First-principles data

Crystal, Case, Theory, Isotropic HFCC for ¹³C [MHz], Dipolar ¹³C hyperfine coupling constant T (A∥ = a_iso + 2T) [MHz], Voronoi spin population of the atom [electrons]
4H-silicon carbide, "hydrogen in an interstitial position next to a carbon-site vacancy, 4H polytype, charge 0, spin 1/2, on the quasi-cubic site of C, about Cs symmetry, nucleus: C with 4 Si at 1.88 to 1.91 Å, 4.82 Å from the atom with the most spin", DD-PBE0 on HSE06 geometries, 25.5, 3.51, 0.041